DFT results

According to DD-RSH-CAM, Au on Pb's site in Pb2ZrTiO6 [R3m] (on the 3a site with 9 O neighbours at a mean 2.77 Å) (remark: this charge state isn't settled) has a nearest-neighbour distance dNN of Au (neighbour: O), charge -3 of 3.04 Å and an off-center displacement of Au (charge state -3) of 0.41 Å.

At the DFT-HSE06 level, Au on Y's site in rhombohedral YOF [R-3m] (remark: this charge state isn't settled) shows a nearest-neighbour distance dNN of Au (neighbour: O), charge +4 of 1.93 Å, an off-center displacement of Au (charge state +4) of 0.11 Å, a nearest-neighbour distance dNN of Au (neighbour: O), charge +3 of 1.93 Å, an off-center displacement of Au (charge state +3) of 0.12 Å, a nearest-neighbour distance dNN of Au (neighbour: O), charge +2 of 1.90 Å and an off-center displacement of Au (charge state +2) of 0.80 Å.

At the DD-RSH-CAM level, Au on Li's site in ferroelectric LiTaO3 [R3c] shows a nearest-neighbour distance dNN of Au (neighbour: O), charge +4 of 1.95 Å, an off-center displacement of Au (charge state +4) of 0.32 Å, a nearest-neighbour distance dNN of Au (neighbour: O), charge +3 of 1.98 Å, an off-center displacement of Au (charge state +3) of 0.27 Å, a nearest-neighbour distance dNN of Au (neighbour: O), charge +2 of 1.96 Å and an off-center displacement of Au (charge state +2) of 0.73 Å.